Computed values

compound  symmetry  case  functional  mean Zn NN distance [Å]  mean Mg NN distance [Å]
MgZnPI  No. 6  3 + 3 superlattice  PBEsol  2.280  2.430